Calculated properties

With PBEsol ΔSCF on r2SCAN+rVV10 geometries, we obtain for a C atom (in a molecule with no bond to the surface; bonded to 3 H and C) of intact adsorbed BuPO3H2 on amorphous SiO₂ with a surface OH density of 4.1 nm⁻² (coverage 0.69 per nm²) (remark: its lab check passed, but had no case like this; one small patch, and a learned potential made the glass; the surface is metastable, as it has a lower form) a C 1s core-level binding energy (CLBE, from the surface's pre-adsorption vacuum level, aligned to one measured peak) of 289.75 eV.